First-principles data

monoclinic ordered PtNiSi0.5Ge1.5 (space group Pm, #6), (001) biaxial strain, ε = -1% / MACE-MPA-0 (machine-learned potential) / atomic volume 14.8 Å³/atom
trigonal ordered W0.5Mo0.5Se1.5Te0.5 (space group P3m1, #156), (0001) biaxial strain, ε = -2.4% / r2SCAN+D3(BJ) / direction-averaged hole mass mh (harmonic mean) 1.856 m₀ / strain energy 17.73 meV per atom / direction-averaged in-plane stress σip (positive for tension) -5.581 GPa
zinc-blende CrSb (space group F-43m) / DFT (PBE) (remark: doubtful: it includes the strain energy of another functional's geometry) / ΔE (vs. P63/mmc phase) 493.5 meV per atom
SnHfS2Se2 (space group P2/m) / DFT-LDA (remark: doubtful: it includes the strain energy of another functional's geometry) / formation energy per atom -0.88 eV/atom